Formula & Space group & Functional & Mean distance between the tungsten site and the 8 closest atoms [Å] \\
\hline
WCoNi2Si8 & P2/m & PBE & 2.523 \\